{"compound": "MoPt2Ge3(010) surface", "space_group": "Pmc21", "system": "9.3 Å film", "method": "WC", "computed energy gap [eV]": 0.00}
{"compound": "Mg2Zn3Te5", "space_group": "I-4m2", "method": "HSE", "computed energy gap [eV]": 2.41}
{"compound": "IrPt2(10-10) surface", "space_group": "P-3m1", "system": "16.7 Å film", "method": "HSE", "computed energy gap [eV]": 0.00}
{"compound": "TiAg", "system": "(101) slab, about 14 Å thick", "method": "GGA-PBEsol", "computed energy gap [eV]": 0.00}
{"compound": "VNiGe(110) surface", "space_group": "Pnma", "system": "9.3 Å film", "method": "r²SCAN", "computed energy gap [eV]": 0.00}
{"compound": "TaMo2N3", "space_group": "P-31m", "system": "(10-10) surface, 12.9 Å film", "method": "HSE", "computed energy gap [eV]": 0.00}
{"compound": "Mg5Pt3", "space_group": "I4/mcm", "method": "LDA", "computed energy gap [eV]": 0.00}
{"compound": "MnNi2Al3", "space_group": "P4/mmm", "method": "r²SCAN", "computed energy gap [eV]": 0.00}